r²SCAN run on Pd8As2Te (space group C2/m, monoclinic) finished: Bader volume averaged over Pd sites = 16.1 Å³, Bader volume averaged over As sites = 13.9 Å³, Bader volume averaged over Te sites = 20.4 Å³
HSE run on CaAg2RuF8 (space group P2/m) finished: calculated minimum vertical gap between the valence and conduction bands = 2.13 eV
r²SCAN run on Sc3PdCu8 (space group P3m1) finished: mean Bader effective charge QB of Sc = 1.56 e, mean Bader effective charge QB of Pd = -0.73 e, mean Bader effective charge QB of Cu = -0.49 e
r²SCAN run on Hf3Co4Ge2Si2 (space group Immm, orthorhombic) finished: bulk modulus B = 180 GPa
r²SCAN run on LaMn2Si (space group R3m, rhombohedral) finished: Bader volume averaged over La sites = 24.4 Å³, Bader volume averaged over Mn sites = 17.5 Å³, Bader volume averaged over Si sites = 23.6 Å³
r²SCAN run on Ca6Pd2Sn (space group Immm) finished: D(EF) = 0.42 per eV per atom
r2SCAN+U+rVV10 run on Rb2CoI5 (space group I4mm, tetragonal) finished: mean atomic volume = 42 Å³ per atom
r²SCAN run on La5Sn3N (space group C2/m, monoclinic) finished: D(EF) = 0.27 per eV per atom
r²SCAN run on VNiPt2 (space group I4/mmm, tetragonal) finished: small-sphere absorption in water over the 400–700 nm range = 7.4 μm²/μm³, small-sphere absorption in water over the 700–1350 nm range = 3.1 μm²/μm³
r2SCAN+rVV10 run on Cs2CaCu2Cl6 (space group C2/m, monoclinic) finished: E above hull = 38 meV atom⁻¹, cohesive energy per atom = 3.67 eV atom⁻¹, D_calc = 3.47 g/cm^3
r²SCAN run on Fe3Al2Ge (space group P63/mmc, hexagonal) finished: ρ × λ (worst axis) = 33.8 ×10⁻¹⁶ Ω m²
r²SCAN run on Ra2NdCu2NbO8 (space group P4/mmm) finished: CBM effective mass = 0.95 m_e
r²SCAN run on LaSc4S6 (space group Cmcm, orthorhombic) finished: real part of the relative permittivity at 633 nm = -0.04, imaginary part of the relative permittivity at 633 nm = 2.3
r²SCAN run on NaBiP4O12 (space group P21/c, monoclinic) finished: O 2p orbital occupancy per atom = 5.0, mean energy of the filled oxygen 2p states measured from the valence band edge = -2.79 eV
r2SCAN+U run on Cr(PO4)F (space group C2/c, monoclinic) finished: F 2p orbital occupancy per atom = 5.6, mean energy of the filled fluorine 2p states measured from the valence band edge = -4.21 eV
r²SCAN run on Sr2CdPtO6 (space group P21/c, monoclinic) finished: formation enthalpy = -1.7 eV atom⁻¹